## Mg3Zn2O5 [R-3m]
rigid-ion Morse (force field) results
shear modulus (Hill average): 105.4 GPa
Young's modulus (Hill average): 263.8 GPa
elastic constant C11: 320.4 GPa
elastic constant C12: 107.7 GPa
elastic constant C13: 101.9 GPa
elastic constant C33: 326.5 GPa